Calculated properties

## α-cristobalite SiO2(101) with 4.9 single silanols per nm², C atom (in C6H17N2OZr; bonded to 3 H and N; C-N 1.44 Å) of the adsorbed product of the step O-Zr(NEtMe)3* + H2O → O-Zr(NEtMe)2(OH)* + HNEtMe (earlier: Zr(NEtMe)4 binds at O-H and loses NEtMe as HNEtMe), coverage 0.61 per nm²
PBEsol ΔSCF on r2SCAN+rVV10 geometries results
remark: not checked against measurements; the product may have lower forms
shift in carbon 1s binding energy from that of carbon bonded to 3 H and N in gaseous tetrakis(ethylmethylamino)zirconium: -0.03 eV